First-principles data

DFT (r2SCAN) run on tetragonal Mn2AuCuN (space group No. 123) finished: calculated band gap = 0.0 eV
DFT (r2SCAN) run on rhombohedral Ag6SeO6 (space group No. 148) finished: calculated smallest direct gap = 0.678 eV
DFT (r2SCAN) run on monoclinic Ru2As3P (space group No. 6) finished: volume = 16 Å³ per atom
DFT (r2SCAN) run on cubic Ba2IrNiO6 (space group No. 225) (remark: doubtful: the cell isn't fully relaxed) finished: net moment = 0.5 μB per atom
WC run on tetragonal Tl5AgO2Te (space group No. 123) finished: calculated band gap = 0.0 eV
DFT-PBEsol run on orthorhombic AgNa2AsS4 (space group No. 31) finished: hole mass (harmonic mean over directions) = 1.093 m_e
DFT (r2SCAN) run on orthorhombic LaNiSn2 (space group No. 63), +0.8% biaxial strain parallel to (001) finished: longest distance from Ni to its first shell of neighbours = 2.603 Å, strain normal to the (001) plane = -0.600 %
DFT-PBEsol run on 4H-GeC (space group P63mc), -4.5% uniaxial strain along [0001] finished: static permittivity = 11